First-principles data

crystal, space group, system, theory, remark, result
copper, Fm-3m, "unsupported (100) film with a thickness of 0.72 nm, made, conduction along [001] at 300 K, 4 atomic planes thick", PBEsol on rescaled r2SCAN geometries, not checked against measurements, ballistic conductance per width 10.4 G₀/nm; ballistic conductance per cross-sectional area 1.13 ×10¹⁵ S/m²; ratio to the bulk's ballistic conductance per area 1.01; ratio to the bulk's conductivity (at the same constant relaxation time) 0.932
polar orthorhombic ZrO2 (space group Pca2_1) with 3.12% of the cations replaced by La and 3.12% by Ta, -, "cell relaxed to zero stress, single Zr30LaTaO64 SQS, all units switched together via the tetragonal structure", r²SCAN, the same calculation in r2SCAN+rVV10 missed its lab check; real films switch at far lower fields, intrinsic coercive field from the path's steepest slope (forward) 10.1 MV/cm; intrinsic coercive field from the path's steepest slope (backward) 9.0 MV/cm
amorphous TiO2 with 4.1 OH per nm², -, "reaction O-H* + Hf(NMe2)4 → O-Hf(NMe2)3* + HNMe2 (Hf(NMe2)4 = tetrakis(dimethylamido)hafnium), 1.46 nm² cell", r2SCAN+rVV10, one patch of a glass that a learned potential made, H-N distance at the transition state (a bond that the reaction forms) 1.80 Å; Hf-O distance at the transition state (a bond that the reaction forms) 2.43 Å; O-H distance at the transition state (a bond that the reaction breaks) 1.00 Å; Hf-N distance at the transition state (a bond that the reaction breaks) 2.12 Å; lower bound on the transition state's imaginary frequency 60 cm-1; zero-point correction to the transition-state energy (relative to the separated reactants) 0.12 eV
α-cristobalite SiO2(101) surface with 4.9 single silanol groups per nm², -, "Cl atom (in Cl3H2HfO3Ti; bonded to Ti; accepting an H bond from O; one of 3 alike) of the adsorbed product of the step Hf-O-H* + TiCl4 → Hf-O-TiCl3* + HCl (earlier: HfCl4 binds at O-H and loses Cl as HCl, then H2O replaces the grafted group's Cl with OH, releasing HCl (three times)), θ = 0.61 nm⁻²", r2SCAN+rVV10, the product may have lower forms, bond length Cl-Ti 2.29 Å; hydrogen-bond length from H to its acceptor (accepted from O) 2.53 Å; height above the adsorbate-free surface's top heavy atom 1.8 Å
a Ti vacancy in a stack of monoclinic ZrO2(010) between TiN(001) electrodes with 5.5 more O per nm², -, "in the electrode's outer plane at interface 1, at a site bonded to 5 N + 1 O, 9.2×10¹³ per cm²", r²SCAN, one site in one model; only its sign was checked against measurements, shift of the electron barrier (positive if the effective work function rises) -0.01 eV
an isolated pair of neutral Ar and Co atoms, -, "lowest electronic state found, relative to the separate atoms", scalar-relativistic PBE0, not checked against measurements, interaction energy (0.2 Å apart) 9212.5 eV; interaction energy (0.25 Å apart) 5752.8 eV; interaction energy (0.3 Å apart) 3739.0 eV; interaction energy (0.35 Å apart) 2503.1 eV; interaction energy (0.4 Å apart) 1738.8 eV; interaction energy (0.45 Å apart) 1254.1 eV
amorphous InGaZnO4 of low density (4.75 g/cm³), -, "O atom (bonded to 1 In, 1 Ga and 1 Zn; 3.49 Å from the defect) at interstitial H (charge +1; as a hydroxyl; nearest metals Ga at 2.4 Å, Ga at 2.6 Å, Zn at 2.7 Å, Zn at 2.9 Å and In at 3.2 Å)", r²SCAN, such values missed their lab check; a learned potential made the glass, quadrupole coupling C_Q of ¹⁷O 4.21 MHz; field-gradient asymmetry η 0.18
gas-phase reaction SiBr2(CH3)2 → SiBr(CH3)2 + Br, -, -, r2SCAN-D4//PBE0-D3(BJ), not checked against measurements, reaction enthalpy at 298 K 392.6 kJ/mol
free-standing (010) slab of polar orthorhombic (Pca21) ZrO2 with 6 cation layers, -, "polarization along c, NH3 adsorbed on both sides, 2 per side per 27 Å² surface cell", HSE06 on r2SCAN+rVV10 geometries, not checked against measurements; sensitive to the arrangement of H, "magnitude of the difference between its faces' vacuum levels 0.01 eV; change in ionisation energy from the bare film (from the bulk band edge, mean of both faces) -2.37 eV"
wet-chemical oxidation of the Ge-H bond in Ge(GeH3)2F-H (cluster model for Ge) with an aqueous H2O2 solution, -, "stepwise oxidation mechanism, 3 additional explicit waters, etchant concentration 1 mol/L", PBE0-D3(BJ)/SMD//B3LYP-D4, "this method missed its lab check; in ωB97M-V/SMD it lies below a neighboring minimum, so is no barrier from that side", "Gibbs energy of the first transition state relative to the separated reactants (Ge-O forms and 2 H transfers, 25 °C) 61.9 kJ/mol"
beta-gallium(III) oxide, C2/m, "C_O-N_O pair, charge 0, spin 1/2, on the O site with 3 Ga at a mean 1.87 Å and the O site with 3 Ga at a mean 1.87 Å, about Cs symmetry, nucleus: N with 1 C at 1.43 Å and 3 Ga at 1.97 to 2.06 Å, part of the defect, 1.43 Å from the atom with the most spin", PBEsol on HSE06 geometries, this charge is never the stable one, isotropic ¹⁴N hyperfine coupling a 1.61 MHz; axial ¹⁴N hyperfine coupling b (A∥ = a + 2b) 7.55 MHz; net spin on the atom (in its Voronoi cell) 0.147 electrons
NH3 adsorbed on Ru(0001) precovered with 2.0 tmm per nm², -, "1.02 nm² cell, tmm: trimethylenemethane", rev-vdW-DF2, this method missed its lab check on clean surfaces, adsorption energy (negative if bound) -0.87 eV; change in adsorption energy from the clean surface (positive if weaker) 0.32 eV
gas-phase dissociation GeH3(SiMe3) → GeH2(SiMe3) + H, -, -, ωB97M-V//ωB97X-D3(BJ), not checked against measurements, bond dissociation energy at 0 K 3.42 eV
reaction TiF* + H* → Ti* + HF* on Si-terminated C54-TiSi2(111), -, -, harmonic transition-state theory on r2SCAN+rVV10//rev-vdW-DF2, "the same calculation in rev-vdW-DF2 missed its lab check on barriers; the saddle is only one stage's, and another may be higher; DFT didn't follow the whole path; the saddle is mainly another motion than the bond's breaking", "log10 of the forward rate constant in s⁻¹ (200 °C, per site at unit coverages) -10.0; log10 of the forward rate constant in s⁻¹ (300 °C, per site at unit coverages) -5.6; log10 of the forward rate constant in s⁻¹ (400 °C, per site at unit coverages) -2.5; log10 of the backward rate constant in s⁻¹ (300 °C, per site at unit coverages) 13.1"
wurtzite AlN with Lu on 16.7% of the cation sites, -, "(0001) film at +3% biaxial strain, one quasi-random Al40Lu8N48 cell", r2SCAN+rVV10, this method missed its lab check, optical permittivity perpendicular to c 4.69; optical permittivity along c 4.87
"C-doped InP (F-43m, 7.3×10²⁰ cm⁻³, 3.7% of In sites substituted)", -, "periodic array of neutral dopants, at the undoped r2SCAN+rVV10 lattice, site symmetry 3m, no spin-orbit coupling", TASK on r2SCAN geometries, "not checked against measurements; another form is close in energy, and other methods may prefer it", shift of the valence band edge on doping (aligned at the host's cores) 0.047 eV; spectral weight kept by the valence band edge 78 %; share of the valence band edge on C 2.5 %; spin splitting of the valence band edge (minority minus majority) -0.111 eV